First-principles data

At the DFT-r2SCAN level, MgCoGe (P4/nmm) shows a shear modulus of elasticity of 57 GPa and a Young modulus of 145 GPa. At the DFT-PBE level, cubic zinc fluorozirconate shows a shear modulus of elasticity of 29 GPa and a Young modulus of 78 GPa.